(11-20) Mg4SeTe3 surface (R3m), 8.9 Å thick film by DFT-HSE06 → average nearest-neighbour interatomic distance 2.657 Å, slab thickness between the outermost nuclei 7.298 Å, separation of the closest pair of atoms 2.490 Å
Mo4S3Te5 (P1) by HSE06@PBE → calculated widest band gap in the vicinity of the Fermi level 0.790 eV, calculated energy gap between occupied and unoccupied states 0.790 eV
CsRb2ScF6 (Fm-3m) by MS0 (remark: doubtful: the cell and its end members may not have kept one structure) → energy relative to the composition-weighted average of Cs3ScF6 and Rb3ScF6 in their Fm-3m forms 47.84 meV/atom
(100) BaPd2InAl surface (P4/nmm), 9.1 Å thick film by mBEEF → mean density of states in a window of roughly ±0.2 eV centred on EF 0.590 states/eV per atom
CaLaNi4Ge2 (P-6m2), neutral interstitial lanthanum, 32-atom simulation cell by DFT-HSE06 → mean density of states in a window of roughly ±0.4 eV centred on EF 0.518 states/eV per atom
Ta2W3C5 (P-6m2), neutral missing tungsten atom (site 2 of 2), 40-atom simulation cell by HISS → mean density of states in a window of roughly ±0.4 eV centred on EF 0.314 states/eV per atom
Cs2KCrBr6 (Fm-3m), neutral missing cesium atom, 30-atom simulation cell by DD-RSH-CAM (remark: doubtful: the moment doesn't fit the electron count, so bands are partly filled on this k-mesh) → calculated widest band gap in the vicinity of the Fermi level 3.724 eV, calculated energy gap between occupied and unoccupied states 0.000 eV, net spin magnetic moment per cell 8.5 Bohr magnetons, maximum local spin moment 3.025 Bohr magnetons
GaAl3As4 (P3m1), neutral gallium-on-arsenic antisite defect (site 7 of 8), 64-atom simulation cell by DFT-PBEsol → calculated energy gap between occupied and unoccupied states 0.000 eV